DFT results

Q: What does PBEsol give for PtSi5C5Sn [P3m1] (+1.6% uniaxial strain along [1-100])?
A: The electronic DOS in a window of about ±0.4 eV centered on the Fermi energy is 0.127 states/eV per atom, the E(ε) − E(0) is 2.736 meV/atom and the σ_uniaxial (tensile > 0) is 4.518 GPa.

Task: estimate the PBEsol result for Co2Pt3Si10 [I4/mmm].
Answer: electronic DOS in a window of about ±0.4 eV centered on the Fermi energy 0.190 states/eV per atom

Task: estimate the PBE result for Mg6CoNi2 [P2] (+2% biaxial strain in the (001) plane).
Answer: electronic DOS in a window of about ±0.4 eV centered on the Fermi energy 0.660 states/eV per atom, spin polarization near the Fermi level -27.54 % and maximum spin magnetic moment on a single atom 1.090 μ_B

Q: What does PBE+D3(BJ) give for MoS8V2W [Pmm2] (remark: doubtful)?
A: The electronic DOS in a window of about ±0.4 eV centered on the Fermi energy is 0.459 states/eV per atom.

Q: What does revTPSS give for Al2BLa [P6_222]?
A: The electronic DOS in a window of about ±0.4 eV centered on the Fermi energy is 0.478 states/eV per atom.

Q: What does PBEsol give for ReMoO6 [P6/mmm] (+2% biaxial strain in the (10-10) plane) (remark: doubtful)?
A: The electronic DOS in a window of about ±0.4 eV centered on the Fermi energy is 0.244 states/eV per atom and the E(ε) − E(0) is 16.00 meV/atom.

Task: estimate the PBEsol result for Al5V2 [P4/mbm] (uniaxial strain ε = +0.5% along [100]).
Answer: electronic DOS in a window of about ±0.4 eV centered on the Fermi energy 0.603 states/eV per atom, E(ε) − E(0) 0.278 meV/atom and σ_uniaxial (tensile > 0) 1.089 GPa

Q: What does r2SCAN give for C2N4Ti3Zr3 [Cm] (uniaxial strain ε = +3% along [010])?
A: The electronic DOS in a window of about ±0.4 eV centered on the Fermi energy is 0.338 states/eV per atom, the E(ε) − E(0) is 12.43 meV/atom and the σ_uniaxial (tensile > 0) is 11.96 GPa.

Q: What does PBEsol give for CGeSi2 [Pm] (biaxially strained by -2.25% in the (001) plane, cell otherwise fixed)?
A: The electronic DOS in a window of about ±0.4 eV centered on the Fermi energy is 0.143 states/eV per atom and the half-trace of the in-plane stress tensor (compression negative) is -7.534 GPa.

Task: estimate the PBEsol result for Re3MoO12 [P4/mmm].
Answer: electronic DOS in a window of about ±0.4 eV centered on the Fermi energy 0.190 states/eV per atom

Task: estimate the LDA result for B2InN3 [P3m1].
Answer: electronic DOS in a window of about ±0.4 eV centered on the Fermi energy 0.200 states/eV per atom

Task: estimate the r2SCAN result for AlCu2Ti3 [Pmmn].
Answer: electronic DOS in a window of about ±0.4 eV centered on the Fermi energy 0.535 states/eV per atom

Q: What does PBE give for Ga3Hf3Ti2 [P6_3/mcm]?
A: The electronic DOS in a window of about ±0.4 eV centered on the Fermi energy is 0.853 states/eV per atom, the spin polarization near the Fermi level is -4.19 % and the maximum spin magnetic moment on a single atom is 0.190 μ_B.

Task: estimate the LDA result for GePdPtSi [Pm] (-3.6% [001] uniaxial strain, lateral dimensions fixed).
Answer: electronic DOS in a window of about ±0.4 eV centered on the Fermi energy 0.265 states/eV per atom

Q: What does PBEsol give for AgAu2Pt [P2/m]?
A: The electronic DOS in a window of about ±0.4 eV centered on the Fermi energy is 0.389 states/eV per atom.

Task: estimate the PBE+D3(BJ) result for S4VW [P-3m1].
Answer: electronic DOS in a window of about ±0.4 eV centered on the Fermi energy 0.273 states/eV per atom, spin polarization near the Fermi level -18.09 % and maximum spin magnetic moment on a single atom 0.718 μ_B